DFT results

## VMo$_{3}$S$_{7}$Te in P3m1
rev-vdW-DF2 results
ΔE$_{f}$: -0.91 eV atom⁻¹

## CsRbAu$_{2}$SSe in Amm2
PBEsol results
ΔE$_{f}$: -0.71 eV atom⁻¹